DFT results

formula, space group, system, method, result
defect chalcopyrite ZnGa2Te4, I-4, -, Boltzmann equation in the hybrid HSE06, "share of the lattice thermal conductivity that is tunnelling between modes at 300 K by the Boltzmann equation in HSE06 0.77 %; ratio of the best direction's lattice thermal conductivity to the worst's at 300 K by the Boltzmann equation in HSE06 1.23; lattice thermal conductivity in its worst direction at 300 K by the Boltzmann equation in HSE06 4.88 W/(m K); mean width of the phonons, as a share of their frequency, in HSE06 at 300 K 0.8 %; mean lattice thermal conductivity at 300 K by the Boltzmann equation in HSE06 5.25 W/(m K)"
As2 Mg2 O8 Ra1, "R-3, #148", -, r2SCAN meta-GGA, bulk modulus 66 GPa
Ge2 O6 Zr1, "P-31m, #162", -, HSE06 hybrid DFT, calculated least direct gap 5.49 eV
NiGa2O4 (nickel gallate), "Imma, #74", -, r2SCAN+U, free path beyond which half of the heat is carried at 300 K by the Boltzmann equation in r2SCAN+U 248.3 nm; share of the heat-carrying phonons' scattering that is by four-phonon collisions at 300 K by the Boltzmann equation in r2SCAN+U 3.0 %; share of the lattice thermal conductivity in r2SCAN+U at 300 K that is left in grains of 50 nm 27.7 %
Ac1 Hf2 N3, "P-3m1, #164", -, r2SCAN meta-GGA, ratio of the second-greatest to the greatest of the three principal plasma energies 1; share of sunlight that a flat surface absorbs 38 %; transmittance of daylight through a film 10 nm thick 68 %; plasmonic quality −ε1/ε2 at 633 nm 1.48; reflectance at 633 nm 69 %; contrast of the reflectance between polarisations at 633 nm 5 points
Ga1 Sn2 Ta5 (112) surface, "I4/mcm, #140", -, r2SCAN meta-GGA, surface energy 2.0 J/m2
BaTeO4 (barium tellurate), "Pbcn, #60", (111) face, r2SCAN meta-GGA, surface energy 0.6 J/m2
CaNiGe2O6, C2/c, -, Boltzmann equation in the hybrid HSE06, "share of the lattice thermal conductivity that is tunnelling between modes at 300 K by the Boltzmann equation in HSE06 10.59 %; mean width of the phonons, as a share of their frequency, at 300 K by the Boltzmann equation in HSE06 2.03 %"
Li3 Lu1 P2, "P-3m1, #164", -, r2SCAN meta-GGA, bulk modulus 67 GPa
CaAlO(BO3), Ccc2, -, r2SCAN meta-GGA, bulk modulus 94 GPa
Fe13 Pt3, "Amm2, #38", -, r2SCAN meta-GGA, volume 13 Å³/atom
Ag2 S1 Se3 Si1 Zn1, "Cm, #8", temperature: 300, DFT (PBEsol), lattice thermal conductivity along c at 300 K by the Boltzmann equation in PBEsol 0.59 W/(m K)